## V2Mn3Al (Cmmm, #65)
TM results
remark: doubtful
magnetic moment: 0.40 μB per atom

## MnNi3Ga2 (P-3m1, #164), (0001) plane strained biaxially by +1.5%, remaining dimensions unchanged
HSE results
magnetic moment: 1.00 μB per atom

## CrIr2 (C2/m, #12)
GGA-PBEsol results
magnetic moment: 0.00 μB per atom

## Ni3In (P63/mmc, #194), uniaxial ε_[1-100] = -2.4%, ε_⊥ = 0
rev-vdW-DF2 results
magnetic moment: 0.12 μB per atom

## Ce2NBi (P4/nmm, #129)
r2SCAN+SOC results
magnetic moment: 0.46 μB per atom

## CoAg4Sn (C2/m, #12)
GAM results
magnetic moment: 0.28 μB per atom

## WTi2S5Te (P3m1)
TASK results
magnetic moment: 0.07 μB per atom

## BaCrF6 (R-3)
vdW-DF-C09 results
magnetic moment: 0.25 μB per atom

## Co3Si (Pm-3m, #221)
HISS results
magnetic moment: 1.23 μB per atom

## Rh4Co (C2/m)
GGA-PBEsol results
magnetic moment: 0.37 μB per atom

## GdCuO2 (R-3m, #166)
DD-RSH-CAM results
magnetic moment: 1.75 μB per atom

## PdFeOTe (P4/nmm, #129)
N12-SX results
magnetic moment: 0.91 μB per atom

## PbRuTeO6 (P312, #149), ε_biax = +1% in the (0001) plane
r²SCAN results
magnetic moment: 0.22 μB per atom

## BaMn2Bi2 (P-3m1)
SCAN results
remark: not the ground state
magnetic moment: 1.98 μB per atom

## Fe3GeAl2 (P4/mmm, #123)
LDA results
magnetic moment: 0.13 μB per atom

## Hf2VSe4Te2 (P3m1, #156)
GGA-PBEsol results
magnetic moment: 0.13 μB per atom

## MgNiPtZn (F-43m, #216), in the MgIrPtZn lattice
GGA-PBEsol results
magnetic moment: 0.00 μB per atom

## Ba2RuAlO6 (Fm-3m, #225), [110], [001] shear strain component = +4.5%
r2SCAN+SOC results
remark: not the ground state
magnetic moment: 0.30 μB per atom

## Ni2Cu3 (R-3m)
r²SCAN results
magnetic moment: 0.12 μB per atom

## TaCo3Zn2 (P4/mmm, #123)
HSE results
remark: doubtful: the cell isn't fully relaxed
magnetic moment: 0.78 μB per atom

## Mn3ZnC (Pm-3m)
LDA results
magnetic moment: 0.81 μB per atom
measured: saturation moment per atom 0.6 μB (perovskite)

## MnPb2 (I4/mcm), +3% shear strain between [110] and [001]
optB86b-vdW results
magnetic moment: 0.00 μB per atom

## PtCo2Pd (P4mm, #99), in the FeCo2Pd lattice
r²SCAN results
remark: doubtful: it relaxed to a cell whose proportions differ from the given one's by over 8%
magnetic moment: 1.14 μB per atom

## CuCrO2 (Cmcm, #63), P = 1.5 GPa
AM05+U results
magnetic moment: 0.00 μB per atom